[r²SCAN] monoclinic Nb3BiO9 in P2_1/m: total magnetic moment per atom = 0.00 μ_B/atom
[r²SCAN] tetragonal Ag3GeTe4 (001) in I-42m: meta-GGA (r2SCAN) adsorption energy for *H = 0.00 eV, adsorption energy of OOH calculated with the r²SCAN functional = 4.05 eV, ΔE(H*) − ΔE(OOH*) computed with r2SCAN = -4.05 eV
[r2SCAN+rVV10] SrIr2As2 in I4/mmm, (001) surface: work function = 1.99 eV
[r²SCAN] orthorhombic AlHf2Si3 in Amm2: formation energy per atom = -0.56 eV atom⁻¹
[r²SCAN] triclinic OsHf15O32 (1-31) in P1: surface formation energy = 1.47 J/m2
[r²SCAN] rhombohedral SnGa3ZnNi3 in R-3m: total magnetic moment per atom = 0.00 μ_B/atom
[r²SCAN] orthorhombic Hg2V6Ta3B16 in Immm: total magnetic moment per atom = 0.00 μ_B/atom
[r²SCAN] orthorhombic Mn5Ge2 in Ibam: minimum anti-site pair energy = 1.97 eV